Computed values

The (10-14) surface of AgSn2(PO4)3 (R-3c) (ending in O over O and Sn) was studied in r2SCAN meta-GGA, where its surface energy equals 0.98 J/m2. Within r2SCAN+rVV10, a (100) slab of monoclinic HgSnS (P21/m, No. 11) (terminated by Hg over Sn) is found to have a surface energy of 0.34 J/m2. Within r2SCAN+rVV10, a (110) slab of cubic Ag3TaTe4 (P-43m, No. 215) (terminated by half a plane of Ag2Te2 over AgTaTe2) is found to have a surface energy of 0.51 J/m2. The (100) surface of La2SiO5 (P21/c) (ending in O over La) was studied in r2SCAN meta-GGA, where its surface energy equals 0.93 J/m2.